According to ωB97M-V//PBE0-D3(BJ), gaseous TaEt has an energy of the quintet relative to the triplet of 44.3 kJ/mol and an energy of the broken-symmetry singlet relative to the triplet of 30.7 kJ mol⁻¹.

At the PBE0-D3(BJ) level, gaseous TaI (remark: spin-orbit coupling is treated only roughly; a ground state's spin is unsure) shows an energy of the quintet relative to the triplet of -20.0 kJ/mol and an energy of the broken-symmetry singlet relative to the triplet of 27.3 kJ mol⁻¹.